DFT results

Formula; Symmetry; Functional; E_f [eV/atom]
rhombohedral Ba2SrIn3Sn3H3; R3; DFT-PBEsol; -0.48